Calculated properties

Formula, Space group, Theory, V/N [Å³/atom]
tetragonal Cd1 Cu2 Y2, #127, PBEsol, 20.3